PBE predicts that rhombohedral PdAu (#166) ((0001)-plane biaxial strain: +2.4%, cell clamped out of plane) has a lowest optical phonon at the zone centre (negative if imaginary) of 77.27 cm⁻¹.
MACE-MPA-0 (machine-learned potential) gives hexagonal lithium arsenide (#194) a lowest optical phonon at the zone centre (negative if imaginary) of 82.31 cm⁻¹.
PBE predicts that tetragonal ordered InAs0.5Sb0.5 (#115) has a lowest optical phonon at the zone centre (negative if imaginary) of 44.24 cm⁻¹.
PET-MAD-S 1.6 (machine-learned potential) gives rutile tin dioxide a lowest optical phonon at the zone centre (negative if imaginary) of 116.5 cm⁻¹.
PBEsol predicts that cubic titanium orthosilicate (#216) (1.5 GPa) has a lowest optical phonon at the zone centre (negative if imaginary) of -66.66 cm⁻¹, a mean electronic relative permittivity of 2.589, a long-wavelength refractive index (mean over directions) of 1.609 and a birefringence (extraordinary less ordinary index) of 0.000.
PBE gives trigonal SnSi5C6 (#156) a lowest optical phonon at the zone centre (negative if imaginary) of 93.68 cm⁻¹, a mean electronic relative permittivity of 7.582, a long-wavelength refractive index (mean over directions) of 2.754 and a birefringence (extraordinary less ordinary index) of 0.086.
PET-OMat-S (machine-learned potential) gives AlCu (R-3m) a lowest optical phonon at the zone centre (negative if imaginary) of 156.3 cm⁻¹.
SevenNet-0 (machine-learned potential) predicts that tetragonal Sr2HfPbO6 (#87) has a lowest optical phonon at the zone centre (negative if imaginary) of -106.3 cm⁻¹.